Simulation summary

DFT-PBEsol predicts that Co6TaW (P-6m2, #187) has a density of states within about 0.2 eV of the Fermi level of 0.959 states/eV per atom and a largest spin moment on one atom of 0.000 μB.
DFT-PBE predicts that Co6FePt (P4/mmm, #123) (-1.5% biaxial strain in the (110) plane) has a density of states within about 0.2 eV of the Fermi level of 1.162 states/eV per atom, a spin polarisation near the Fermi level of -63.00 % and a largest spin moment on one atom of 2.528 μB.
DFT-PBE gives Hf4Nb (P-3m1, #164) (at 1.5 GPa) a density of states within about 0.2 eV of the Fermi level of 0.864 states/eV per atom.
DFT-r2SCAN predicts that CNNbTa (P4/mmm, #123) has a density of states within about 0.2 eV of the Fermi level of 0.388 states/eV per atom and a mean Fermi velocity of 8.680 10⁵ m/s.
DFT-PBEsol gives Zn (R-3m) a density of states within about 0.2 eV of the Fermi level of 0.262 states/eV per atom and a mean Fermi velocity of 14.08 10⁵ m/s.
BLYP predicts that FePd2Rh (Fm-3m, #225) has a density of states within about 0.2 eV of the Fermi level of 1.572 states/eV per atom, a mean Fermi velocity of 2.260 10⁵ m/s, a spin polarisation near the Fermi level of -19.61 % and a largest spin moment on one atom of 3.215 μB.
r2SCAN+rVV10 predicts that tetragonal Ba122 (remark: doubtful) has a density of states within about 0.2 eV of the Fermi level of 0.615 states/eV per atom.
DFT-PBEsol gives γ-Nb4N3 (I4/mmm) (+3% biaxial strain in the (001) plane, other dimensions held) a density of states within about 0.2 eV of the Fermi level of 0.431 states/eV per atom, an energy relative to the unstrained cell of 45.37 meV/atom and a mean in-plane stress, positive in tension of 19.34 GPa.